Simulation summary

mercury zinc sulfide (Hg2Zn3S5) (R3m, No. 160), uniaxial strain ∥ [1-100]: -1% / PBEsol / cell volume per atom: 21.5 Å³/atom
Fe-Mn-Pt-Ag compound Fe3Mn2Pt4Ag3 (P2/m, No. 10) / PBEsol / theoretical electronic band gap: 0.00 eV